DFT results

Task: estimate the CCSD(T)//ωB97X-D3(BJ) result for F atom elimination from GaHF upon gas-phase electron capture to leave the GaH⁻ anion (remark: not checked against measurements).
Answer: reaction threshold energy from thermochemistry at 0 K 3.89 eV

Task: estimate the B2GP-PLYP-D3(BJ)//ωB97X-D3(BJ) result for the gas-phase dissociative ionization e⁻ + Ru(chd) → Ru + chd⁺ + 2 e⁻ (chd: 1,3-cyclohexadiene) (remark: not checked against measurements; an atom's spin-orbit lowering may be too small).
Answer: reaction threshold energy from thermochemistry at 0 K 10.63 eV

Q: What does HSE06 + Boltzmann transport with a constant relaxation time give for SrCdGe (Pnma) (r2SCAN structure, axes b < a < c) (remark: the same calculation in r2SCAN missed its lab check on Hall coefficients for a constant mean free path; its Fermi surface is small, so slight doping could change this greatly; the mean Hall coefficient's sign depends on the scattering that is assumed)?
A: The initial slope dρ_H/dB of the ordinary Hall resistivity for B ∥ a at 295 K (negative if electron-like) is -48.3 ×10⁻¹⁰ m³/C, the ordinary R_H at 295 K (H ∥ b, low-field limit, negative if electron-like) is 62.8 ×10⁻¹⁰ m³/C, the weak-field ordinary Hall constant at 295 K for a c-axis field (positive if hole-like) is 79.7 ×10⁻¹⁰ m³/C and the direction-averaged initial slope dρ_H/dB of the ordinary Hall resistivity at 295 K (negative if electron-like) is 31.4 ×10⁻¹⁰ m³/C.

Task: estimate the RPBE ΔSCF on r2SCAN+rVV10 geometries result for a surface O atom (bonded to Ru, and to B of the adsorbate; 0.9 Å above the adsorbate-free surface's top heavy atom) beside reacted BCl3 (split into BCl2 (on O and Ru) and Cl (on Ru)) on Ru(0001), with a quarter layer of O in hcp hollows (2×2) (coverage 0.99 per nm²) (remark: its lab check passed, but had no case like this; other products may be lower).
Answer: oxygen 1s electron binding energy below the Fermi level after calibration against a single experimental peak 530.46 eV

Task: estimate the DFT-r2SCAN result for a free-standing [001] nanowire (d = 0.47 nm) of NiSi (Pnma) (8 atoms per repeat, as Ni4Si4) (remark: this method missed its lab check on elements' work functions; magnetic here, unlike the bulk, perhaps spuriously).
Answer: Φ 4.67 eV

Task: estimate the rev-vdW-DF2//r2SCAN+rVV10 result for the removal of one surface atom as NH3(g) on AlN(10-10), with one OH on each top Al and one H on each top N, after adsorbing 8.6 HF per nm² (0.93 nm² cell) (remark: not checked against measurements; a rebuilt layer, which a real surface needn't reach; an upper bound; the starting surface has a lower form).
Answer: energy of removal at the most favourable site found, using surface ligands where any are needed 0.45 eV

Q: What does DFT-r2SCAN give for a Si vacancy near the interface of SiO2 on Si(110) (6.7 Å into the Si from interface 1, at a site bonded to 4 Si, Fermi level at the VBM of Si, against Si) (remark: one site in one model; not checked against measurements)?
A: The defect formation energy in charge state +1 is 3.95 eV, the defect formation energy in charge state 0 is 4.00 eV and the defect formation energy in charge state -1 is 4.49 eV.

Task: estimate the DFT-PBEsol result for BiScO3 with the perovskite structure (stress-free, space group R3c) (remark: not checked against measurements).
Answer: wavenumber of the lowest-lying optic mode at the Brillouin-zone centre (20-atom cell, no LO–TO splitting) 59 cm^-1 and frequency of the hardest optical Γ mode in the 20-atom cell with no LO-TO correction 649 cm^-1

Task: estimate the rev-vdW-DF2 result for the reaction Al(C2H5)2(hfac)* → Al(C2H5)2* + hfac* on Al-terminated θ-CuAl2(001) (hfac: hexafluoroacetylacetonate) (remark: the barrier may be too low, as DFT didn't follow the whole path; DFT didn't follow the whole path).
Answer: TS Al···O distance (bond cleavage) 2.73 angstrom, magnitude of the TS imaginary frequency with the slab atoms held fixed 39 cm^-1, net QTAIM charge on the adsorbate in the transition state -2.03 e and ΔE_ZPE‡ for the forward reaction -0.05 eV

Task: estimate the DFT-PBEsol result for grain boundary diffusion of Zn along the Σ5 (310)[001] symmetric tilt grain boundary in fcc Cu (remark: the same calculation in r2SCAN missed its lab check).
Answer: E_m of the substitutional Zn–Cu vacancy pair along [001] 0.68 eV, E_m of the substitutional Zn–Cu vacancy pair along [1-30] 0.78 eV and diffusion barrier of the Zn interstitial or interstitialcy along [001] 0.50 eV

Task: estimate the r2SCAN+rVV10 result for Ti/1H-MoTe2 free-standing monolayer with one Te2 double vacancy, both Te atoms of a column removed (one Ti atom) (remark: this method missed its lab check).
Answer: maximum binding energy over all sites, relative to the free atom (positive = bound) 4.72 eV, transition-state energy relative to the isolated atom, for passage through the sheet -3.78 eV, E_f at the lowest-energy site (μ_Ti = bulk Ti) 0.15 eV, energy relative to bulk Ti at the transition state for passing through 1.09 eV, energy of the most strongly bound site measured from the adatom state on the pristine sheet -2.90 eV and transition-state energy for passing through the sheet, relative to an adatom on the pristine sheet -1.96 eV

Q: What does DFT-r2SCAN give for C on Si's site next to interstitial O in alpha-quartz SiO2 (P3221) (charge 0, C1 symmetry, local vibrational mode: the 3rd highest of 5, mainly a stretch of O-O, in a phonon gap)?
A: The KE(defect O)/KE(mode) is 0.46, the fraction of the mode's kinetic energy on one O atom 1.45 Å from the defect O atom is 0.35, the KE(defect C)/KE(mode) is 0.09, the fractional contribution to the kinetic energy of the mode from one oxygen atom located 1.39 Å from the defect carbon is 0.04 and the polar angle θ of the displacement relative to c (defect O) is 37 degrees.

Q: What does DFT-r2SCAN give for gold on the carbon site in zinc blende SiC (charge +3)?
A: The distance of the gold atom from its nominal lattice position is 0.01 angstrom.

Task: estimate the DFT-PBEsol result for GaN (P6_3mc) (wurtzite structure, under a constant hydrostatic pressure of 4 GPa).
Answer: cell length a 3.164 angstrom and c-axis length 5.156 angstrom

Q: What does harmonic transition-state theory on RPBE//rev-vdW-DF2 give for the splitting of surface-bound CH2NCH into surface-bound CH2NC and one hydrogen adatom on the (001) face of beta-Mo2N terminated by molybdenum and nitrogen (remark: the program warned about an electronic state)?
A: The log10(k_f/s⁻¹) at 200 °C is 7.9, the log10(k_f/s⁻¹) at 300 °C is 8.9, the log10(k_f/s⁻¹) at 400 °C is 9.5 and the log10 of the site-normalized backward rate constant in s⁻¹ at unit coverages, 300 °C is 9.2.

Task: estimate the LC-ωPBE-D3(BJ)/SMD//B3LYP-D4 result for the aqueous reaction H2O2 + [Ga(OH)3(NH2)]⁻ → NH3 + [Ga(OH)3(OOH)]⁻ (undissociated molecules at 1 mol/L in pure water, no explicit solvent) (remark: checked against only a few measurements).
Answer: Δ_rG(25 °C) -45.2 kJ/mol

Q: What does r2SCAN-D4//ωB97X-D3(BJ) give for the gas-phase dissociative ionization e⁻ + W(iPr)Cl5 → WCl5 + iPr⁺ + 2 e⁻ (remark: not checked against measurements)?
A: The reaction threshold energy from thermochemistry at 0 K is 8.19 eV.

Task: estimate the r2SCAN ΔSCF result for an O atom (neighbours Zn at 1.95 Å (which has 4 O), Zn at 2.11 Å (4 O), In at 2.11 Å (6 O), In at 2.13 Å (5 O); 2.34 Å from the defect) at interstitial H (charge -1; as H on metal; nearest metals Zn at 1.6 Å, Zn at 1.7 Å, Zn at 2.9 Å, Zn at 3.1 Å and In at 3.3 Å) in a-InGaZnO4 at a low density of 5.53 g/cm³ (remark: not checked against measurements; a learned potential made the glass; usually not the lowest form at this charge; without the cell's charged background, about 0.2 eV higher per unit of positive charge).
Answer: O 1s XPS binding energy shift vs. the mean over O atoms in the defect-free film -0.29 eV

Q: What does rev-vdW-DF2 give for H absorbed interstitially just under the Si-terminated NiSi2(111) surface (2.0 H atoms/nm², most stable site up to 2.58 Å deep)?
A: The ν_min(H) (lowest of 3 modes, fixed host) is 905 cm^-1, the middle of the three vibrational frequencies of H (host atoms fixed) is 907 cm^-1 and the H vib. freq. (fixed host, max. of 3 modes) is 1517 cm^-1.

Task: estimate the RPBE result for pseudomorphic Zn on Ag(111) (remark: the same calculation in r2SCAN+rVV10 missed its lab check on wetting).
Answer: per-atom energy of deposited monolayer 1 relative to the unstrained bulk metal (negative if the film wets the substrate) 0.03 eV, layer 2 addition energy per atom, relative to the equilibrium bulk metal -0.01 eV, layer 3 addition energy per atom, relative to the equilibrium bulk metal 0.00 eV, surface energy change Δγ at 1 ML, with the film metal referenced to its bulk 0.06 J m-2, monolayer binding energy per adatom, relative to atoms in vacuum, for the first ML (> 0 if bound) 0.71 eV and energy cost per atom of placing the first monolayer in the second layer, with the substrate's top layer above it -0.09 eV

Q: What does PBEsol ΔSCF on HSE06 geometries give for an N atom (bonded to 3 Si at 1.68 to 1.76 Å; 3.8 Å from the defect's centre; 3.7 Å into the amorphous Si3N4 from the interface) at a Si dangling bond (backed by two N and one O) (charge -1; 0.2 Å into the amorphous Si3N4 from the interface) in a stack of SiO2 on Si3N4 (remark: atoms' shifts narrowly missed their lab check; one small model of the interface)?
A: The ΔE_B(N 1s) relative to the same atom in the defect-free system is -0.78 eV, the contribution of initial-state effects to the nitrogen 1s XPS shift compared with the same atom without the defect is -0.84 eV and the contribution of final-state screening to the nitrogen 1s XPS shift compared with the same atom without the defect is 0.06 eV.

Task: estimate the r2SCAN+rVV10 with HSE06 band edges result for iodine on the tellurium site in cubic ZnTe (with the pure elements as reservoirs) (remark: not checked against measurements).
Answer: defect formation energy E^f for a mid-gap Fermi level 0.70 eV and preferred defect charge q with the electron chemical potential at mid-gap 1 e

Q: What does r2SCAN molecular dynamics give for one impact of a neutral 8 eV He atom on bare W(100) (incident along the normal, on a line that passes 0.81 Å from W at the top and 1.67 Å from W 1.5 Å below the top, slab at 0 K, depths below the host's highest atom, negative above it) (remark: one trajectory, not a mean)?
A: The ΔE_pot at 92.1 fs is 0.22 eV.

Task: estimate the HISS result for N on O's site in amorphous In-Ga oxide (In:Ga = 1:5) (at an O site originally bonded to Ga at 1.83 Å, Ga at 1.95 Å, Ga at 1.95 Å) (remark: a learned potential made the glass; not checked against measurements, and a related check on crystals missed; a single hole may be bound too weakly; one site in one model).
Answer: (+1/0) charge transition level below the CBM 1.71 eV, (0/-1) charge transition level below the CBM 0.77 eV, (+1/0) charge transition level above the VBM 2.41 eV and (0/-1) charge transition level above the VBM 3.35 eV

Q: What does ωB97M-V//ωB97X-D3(BJ) give for the gas-phase dissociative electron attachment e⁻ + GaClI → GaI⁻ + Cl (remark: not checked against measurements)?
A: The reaction threshold energy from thermochemistry at 0 K is 1.68 eV.

Task: estimate the DD-RSH-CAM result for zirconium on the germanium site in ordered GeSe0.75S0.25 (P-1) (an ordered alloy, on the 2i site with 1 S + 2 Se neighbours at a mean 2.53 Å).
Answer: r_min(Zr–S), charge state q = +2 2.54 angstrom, Zr off-site displacement, q = +2 0.45 angstrom, r_min(Zr–S), charge state q = +1 2.57 angstrom, Zr off-site displacement, q = +1 0.42 angstrom, r_min(Zr–S), charge state q = 0 2.57 angstrom and Zr off-site displacement, q = 0 0.46 angstrom

Task: estimate the PBE0-D3(BJ)//ωB97X-D3(BJ) result for gaseous AlH3(py) (name: trihydrido(pyridine)aluminium) (remark: not checked against measurements).
Answer: IP_vert 9.20 eV, adiabatic ionization potential 8.15 eV, E(neutral) − E(anion) with both at the neutral equilibrium geometry 0.46 eV, adiabatic electron affinity (AEA) 0.89 eV and anion vertical electron detachment energy (VEDE) 1.13 eV

Q: What does CCSD(T)//PBE0-D3(BJ) give for the gas-phase reaction SiMe3Et → SiHMe3 + C2H4 (remark: not checked against measurements)?
A: The reaction enthalpy ΔH_r at T = 298 K is 123.8 kJ/mol.

Task: estimate the DFT-PBEsol result for HfO2 (Pca2₁) ((111) film at -3% biaxial strain, uniform polarization reversal with oxygen crossing the cation planes, through Pbcm) (remark: not checked against measurements).
Answer: ferroelectric switching energy barrier 142.1 meV per formula unit and spontaneous polarization P_s (half the switched charge along c) 65.4 μC cm⁻²

Task: estimate the r2SCAN+rVV10 result for w-AlN:Sc with Sc at 41.7% of cation sites ((0001) film at +1% biaxial strain, one quasi-random Al28Sc20N48 cell, uniform polarization reversal through the layered hexagonal structure).
Answer: spontaneous polarization P_s (half the switched charge along c) 93.4 μC cm⁻², mean distance moved by the anions relative to the cations 0.889 angstrom and effective charge of an anion over its travel -3.10 e

Q: What does HSE06 (partly with r2SCAN force constants) + T-matrix and Boltzmann transport give for copper on the gallium site in monoclinic Ga2O3 (octahedral Ga site, neutral, 2 unpaired electrons, 1e20 defects/cm³, axes b < c < a) (remark: the same calculation in r2SCAN missed its lab check; leaves out scattering by the defect's spin or reorientation)?
A: The lattice thermal conductivity κ_lat in the [100] direction at 300 K is 12.1 W/m-K, the lattice thermal conductivity along the b axis at 300 K is 19.4 W/m-K and the κ_ph (⊥ ab, T = 300 K) is 16.2 W/m-K.

Q: What does ωB97M-V//ωB97X-D3(BJ) give for the gas-phase reaction MoO2Br2 + SiH3NHSiH3 → MoO2(N(SiH3)2)Br + HBr (second reactant: a molecular model of an imide bridge; surface modeled: silicon nitride) (remark: not checked against measurements)?
A: The enthalpy change of the reaction at 298 K is 28.6 kJ/mol, the Gibbs free energy change for the reaction at 100 °C and 1 bar is 38.3 kJ/mol, the Gibbs free energy change for the reaction at 200 °C and 1 bar is 41.1 kJ/mol, the Gibbs free energy change for the reaction at 300 °C and 1 bar is 43.7 kJ/mol and the Gibbs free energy change for the reaction at 400 °C and 1 bar is 46.2 kJ/mol.